Computed values

trigonal BaLa$_2$SbTe$_2$ in P-3m1, #164; r2SCAN+rVV10; net magnetic moment: 0.00 μB/atom